Computed values

non-crystalline Al2O3 with 7.2 surface OH groups per square nanometer, MoO2Cl2 adsorbed on a full inhibitor layer of (dimethylamino)trimethylsilane (bound by SiMe3(NMe2) + H* → SiC3H9* + C2H7N; 2.7 per nm²), less one molecule per cell,, 10 Pa gas pressure, 1.11 nm² cell; transition-state theory on optB88-vdW//r²SCAN+rVV10 (remark: not checked against measurements; one patch of a glass that a learned potential made; the slab has a lower form; with estimated vibrations); log10(θ) at adsorption-desorption equilibrium for the intact molecule, 400 °C, reactions ignored -2.1
SiCl2OC(CH3)(CHC(CH3)(O)) on NiSi2(111), Si termination; r²SCAN+rVV10//rev-vdW-DF2 (remark: the same calculation in rev-vdW-DF2 missed its lab check); formation energy referenced to gas-phase CH4, H2O, SiH4, HCl and H2 1.49 eV